Calculations on Rh(CH2CHCH2)2* + O* → Rh(CH2CHCH2)* + CH2CHCH2O* on Rh(111) with rev-vdW-DF2 (remark: this method puts whole depositions too far uphill) yield a reaction energy (each species adsorbed separately) of 0.54 eV. With optB88-vdW//rev-vdW-DF2, we obtain for the reaction Ti(cyclo[CCHCHCHCH])(N(CH3)2)3* → Ti(N(CH3)2)3* + cyclo[CCHCHCHCH]* on Al-terminated Al3Ti(110) (remark: this method puts whole depositions too far uphill) a reaction energy (each species adsorbed separately) of -0.39 eV. With RPBE//rev-vdW-DF2, we obtain for CuH* → Cu* + H* on Al-terminated θ-CuAl2(001) (remark: this method puts whole depositions too far uphill; the surface itself rearranges) a reaction energy (each species adsorbed separately) of 0.32 eV. Calculations on the reaction cyclo[C(CH2CH3)CH2CHCHCHCH]* → PhEt* + H* on Ru(10-15) (PhEt: ethylbenzene) with optB88-vdW//rev-vdW-DF2 (remark: not checked against measurements) yield a reaction energy (each species adsorbed separately) of -0.48 eV.